When Ca<sub>Hf</sub> in monoclinic HfO<sub>2</sub> (spin magnetic moments of 0 and 1 μB in charge states 0 and -1, respectively, metastable in charge state -1) is calculated with HISS (remark: one charge is never the lowest (negative U)), the mass-weighted structural difference ΔQ = (Σ m<sub>i</sub> ΔR_i²)^½ between charge states 0 and -1 is 6.82 amu^½ Å and the largest atomic displacement between the 0 and -1 charge states is 1.12 Å.
We ran transition-state theory on optB88-vdW//r2SCAN+rVV10 on the reaction [C11H19O2]* + RuO4 → [C11H19O2]O2RuO2* at a full inhibitor layer of 2,2,6,6-tetramethyl-3,5-heptanedione (enol) (bound by Hthd + OH* → C11H19O2* + H2O; 1.4 per nm²) on a-SiO<sub>2</sub> with a surface OH coverage of 4.1 per nm² (cell footprint 1.45 nm², gas pressure set to 10 Pa) (remark: not checked against measurements; one patch of a glass that a learned potential made; the product can fall back, so it assumes a further step that takes 1 s; the reference layer relaxed to a lower form; the slab has a lower form; with estimated vibrations) and found that its log10 of the site-normalised net rate (s⁻¹) at 150 °C, parallel reactions not considered is -1.2, its log10 of the site-normalised net rate (s⁻¹) at 250 °C, parallel reactions not considered is -3.1 and its log10 of the site-normalised net rate (s⁻¹) at 350 °C, parallel reactions not considered is -4.5.